[HISS] Na₃Ba₃PBi₂ [P-62m]: electron effective mass m* = 0.17 m₀
[r2SCAN meta-GGA] In₂MgTe₄ [Ama2]: electron effective mass m* = 0.15 m₀
[HSE03] ZnAg₂GeS₄ [Pmn2₁]: electron effective mass m* = 0.20 m₀
[HISS+SOC] InCuCoNb [F-43m] (remark: doubtful: the gap is so narrow that the bands may be inverted): electron effective mass m* = 0.78 m₀
[r2SCAN+rVV10] alpha-ZrNCl [Pmmn], sheet, 2L: electron effective mass m* = 0.37 m₀
[r2SCAN+D3(BJ)] ordered W₀.₄Mo₀.₆Se₂ [Cm], sheet, 2L: electron effective mass m* = 0.48 m₀
[AM05] Sr4SnSiO8 [F222]: electron effective mass m* = 0.45 m₀
[HSE06+D3] NbSe2Br2 [C2/m], sheet, 1 layer: electron effective mass m* = 0.89 m₀
[mBEEF] InAgP₂Se₆ [P-31c], sheet, 4L: electron effective mass m* = 0.22 m₀
[r2SCAN+D3(BJ)] MgSr₂S₃ [P-3m1]: electron effective mass m* = 0.43 m₀
[TASK] GaIn₅TeSe₅ [Cm]: electron effective mass m* = 0.19 m₀
[r2SCAN+rVV10] CaSb₂O₄ [C2/m]: electron effective mass m* = 0.92 m₀
[DFT (PBEsol)] CsRbAg2SSe [Pm] (remark: doubtful: it relaxed to a cell whose proportions differ from the given one's by over 8%): electron effective mass m* = 0.45 m₀
[DFT (PBEsol)] Cu2ZnGeS4 [C2]: electron effective mass m* = 0.13 m₀
[DFT (PBEsol)] UNaKCsCl₆ [F-43m] (remark: doubtful): electron effective mass m* = 0.91 m₀
[r2SCAN+D3(BJ)] PtSnS₄ [P2/m]: electron effective mass m* = 0.51 m₀
[DFT (PBEsol)] Cd₃ZnGe₄N₈ [P1]: electron effective mass m* = 0.14 m₀
[DFT (PBEsol)] Pb₂Cs₂I₃Br₃ [Pmc2₁]: electron effective mass m* = 0.59 m₀
[HSE06 hybrid DFT] Cs2RbK2LiBi2 [R3m]: electron effective mass m* = 0.13 m₀
[rVV10] Mn2GeBr6 [C2/m] (remark: doubtful: differences from other cells or methods may come from unequal k-meshes, smearings or other settings): electron effective mass m* = 1.73 m₀
[r2SCAN meta-GGA] CsAsH [C2/m]: electron effective mass m* = 0.47 m₀
[HSE06+D3] FeC₆Sn₂N₆ [P-3]: electron effective mass m* = 1.71 m₀
[optPBE-vdW] Sn₂PbCs₂Te₄ [C2/m]: electron effective mass m* = 0.34 m₀
[DFT-LDA] In₈Te₂Se₃S₃ [Cm] (remark: doubtful: the gap is so narrow that the bands may be inverted): electron effective mass m* = 0.07 m₀
[rSCAN] NaGeF2Br [P21/m]: electron effective mass m* = 0.81 m₀
[HSE06+D3] ZrS2 [R-3m], sheet, 3 layers: electron effective mass m* = 0.48 m₀
[DFT (PBEsol)] Ag₂KPSe₄ [I-42m] (remark: doubtful: the gap is so narrow that the bands may be inverted): electron effective mass m* = 0.15 m₀
[HISS+SOC] ordered Hf₀.₂₅Zr₀.₇₅Se₂ [R-3m], sheet, 3L: electron effective mass m* = 0.35 m₀
[r2SCAN+D3(BJ)] TeSe₂ [C2/m]: electron effective mass m* = 0.19 m₀
[LDA+U] VMg₅O₆ [C2/m]: electron effective mass m* = 0.35 m₀
[r2SCAN meta-GGA] Ca₂SiGeO₆ [Fm-3m]: electron effective mass m* = 0.32 m₀
[rev-vdW-DF2] Pb6SeS2Br6 [C2/m]: electron effective mass m* = 0.28 m₀